Calculated properties

Ni<sub>2</sub>Fe<sub>2</sub>Co<sub>3</sub> (space group #8) | PBEsol+DMFT | maximum dynamically screened moment of a d shell in the paramagnetic state: 1.585 Bohr magnetons | largest instantaneous d-shell moment m<sub>inst</sub>: 2.286 Bohr magnetons | m*/m<sub>band</sub>: 2.421